First-principles data

* intermetallic SmNiCd4 (space group Cmcm): GGA-PBE mean atomic volume 22.1 A^3/atom
* BaBi2 (space group Cmcm): GGA-PBEsol mean atomic volume 35.2 A^3/atom
* SiGe7 (space group Amm2), -1% uniaxial strain along [010]: r²SCAN mean atomic volume 22.4 A^3/atom
* CuZr (space group Pm-3m): GGA-PBEsol mean atomic volume 16.7 A^3/atom
* Mn6IrNiN2 (space group P4/mmm): MACE-MPA-0 (machine-learned potential) mean atomic volume 10.9 A^3/atom
* NbWCSi (space group R3m), ε_biax = +1.2% in the (0001) plane: GGA-PBEsol mean atomic volume 13.5 A^3/atom
* anti-Ruddlesden-Popper Sr4Sb2O (space group I4/mmm): GGA-PBE mean atomic volume 31.1 A^3/atom
* TiWC (space group P3m1), at 2.5 GPa: PET-MAD-S 1.6 (machine-learned potential) mean atomic volume 12.3 A^3/atom
* titanium chromium aluminum nitride Ti4CrAlN2 (space group P-6m2), +0.5% uniaxial deformation along [0001]: MACE-MPA-0 (machine-learned potential) mean atomic volume 12.9 A^3/atom
* lutetium cobalt boride LuCo4B4 (space group P42/nmc): GGA-PBE mean atomic volume 9.5 A^3/atom
* AlB7N8 (space group Cmm2): GFN1-xTB (tight binding) mean atomic volume 10.2 A^3/atom
* GaAl2InAs3Sb (space group Cm), Cm configuration, 46% heteroatomic pairs: GGA-PBEsol (remark: doubtful: it relaxed to a cell whose proportions differ from the given one's by over 8%) mean atomic volume 25.5 A^3/atom